Simulation summary

At the r2SCAN+rVV10 level, RbCdI₂Cl (P2₁/m, No. 11) shows an atomic volume of 38 A^3/atom.
At the r2SCAN meta-GGA level, orthorhombic Y₂W₃O₁₂ shows an atomic volume of 21 A^3/atom.